First-principles data

crystal	system	theory	principal component of A(¹⁴N) with the smallest absolute value [MHz]	¹⁴N A-tensor eigenvalue of intermediate magnitude [MHz]	largest-magnitude principal value of the ¹⁴N hyperfine tensor [MHz]	part of the ¹⁴N hyperfine constant a_iso due to core-electron spin polarization [MHz]
aluminum nitride	vacancy-boron pair (V_{N}–B_{Al}), charge +2, spin 1/2, about Cs symmetry, nucleus: N with 4 Al at 1.85 to 1.92 Å, 1.85 Å from the atom with the most spin, mean of 2 alike	DFT-HSE06	4.60	4.66	9.21	-1.32
zincblende boron nitride	substitutional cobalt on the boron site (Co_{B}), charge 0, spin 1, about Cs symmetry, nucleus: N with 3 B at 1.51 to 1.53 Å and 1 Co at 1.79 Å, 1.79 Å from the atom with the most spin	DFT-HSE06	0.69	2.52	10.7	-2.75
gallium nitride	nitrogen-scandium pair (N_{i}–Sc_{Ga}), charge 0, spin 1/2, about C1 symmetry, nucleus: N with 1 N at 1.34 Å, 2 Ga at 1.92 to 1.95 Å and 1 Sc at 2.16 Å, part of the defect, 1.34 Å from the atom with the most spin	DFT-HSE06	-7.35	-7.97	30.1	-11.9